Simulation summary

dhcp yttrium in #194 was studied in r²SCAN, where its 4d orbital population per Y atom (occupied states) equals 2.0 and its band center ε_4d − E_F of occupied Y states equals -0.96 eV. Y₃MnAu₅ in #148 was studied in r²SCAN, where its shear modulus equals 28.6 GPa, its elastic modulus equals 78.3 GPa, its Poisson ratio (ν) equals 0.37, its density equals 11.4 g/cm³, its bulk modulus −V(∂P/∂V) equals 99.4 GPa and its universal elastic anisotropy index equals 0.09.